Computed values

At the DFT-r2SCAN level, Zr2B (R-3m, #166) shows a ρ_calc of 5.69 g/cm³, an E_hull (compound itself excluded from the hull) of 169 meV per atom and a DOS(EF) of 0.54 per eV per atom. According to r2SCAN+U, ScVO3 (R-3, #148) has a volume per atom of 10.9 Å³/atom. According to DFT-r2SCAN, BaPdH3 (P63/mmc, #194) has a ΔHf of -0.43 eV per atom. According to DFT-r2SCAN, the (110) surface of Th2Al3Si (Pmm2, #25) has a vacuum work function of 3.80 eV. At the r2SCAN+U level, Fe2Ge3O8 (C2/m, #12) shows a volume per atom of 10.6 Å³/atom. According to DFT-r2SCAN, β-SiB3 has a ρ_calc of 2.47 g/cm³, an E_hull (compound itself excluded from the hull) of -43 meV per atom and a cohesion energy of 5.85 eV per atom. As measured, it has a density of 2.52 g/cm³ (orthorhombic). At the DFT-r2SCAN level, GaZr3N2 (P63/mmc, #194) shows a ρ_calc of 6.99 g/cm³, an E_hull (compound itself excluded from the hull) of 65 meV per atom, a cohesion energy of 6.39 eV per atom and a DOS(EF) of 0.46 per eV per atom. According to DFT-r2SCAN, gamma-LiFeO2 has a magnetization M of 0.00 μB/atom. According to DFT-r2SCAN, YFeSi3 (I4mm, #107) has a volume per atom of 15.7 Å³/atom. According to DFT-r2SCAN, Ca2BN2F (Pnma) has a magnetization M of 0.00 μB/atom. According to DFT-r2SCAN, YPdZn (Pnma, #62) (spin-paired calculation) has a G-modulus of 24.2 GPa and an E of 67.2 GPa. According to DFT-HSE06, NaYMo2O8 (I-4) has a calculated band gap of 4.67 eV. At the anisotropic Eliashberg theory in r2SCAN level, Ti3C2N (Immm, #71) shows a superconducting transition temperature from anisotropic Eliashberg theory with the r2SCAN functional of 0.6 K. According to r2SCAN+rVV10, the (013) surface of SbAsS3 (Pnma, #62) has a surface energy σ of 0.27 J m⁻². According to DFT-r2SCAN, Li2SrSiO4 (P3121) has a ΔHf of -2.90 eV per atom. According to DFT-r2SCAN, the (10-17) surface of Hf2Ta2C3 (R-3m, #166) has a vacuum work function of 4.04 eV.